{"formula": "amorphous In-Ga-Zn oxide (In:Ga:Zn = 2:1:2)", "case": "Zn atom (with a share of the trapped electrons; neighbours O at 2.10, 2.13, 2.15 and 2.27 Å; nearest metal Ga at 2.61 Å; 1.92 Å from the defect) at an O vacancy (charge 0; the missing O was bonded to 2 Ga and 1 Zn; nearest metals Ga at 1.3 Å, Zn at 1.9 Å, Ga at 2.7 Å, Zn at 2.8 Å and In at 3.4 Å)", "xc": "r2SCAN", "remark": "a learned potential made the glass; includes a lasting rearrangement of the glass", "gain of s electrons in the atom's sphere (relative to the same atom without the defect)": 0.05}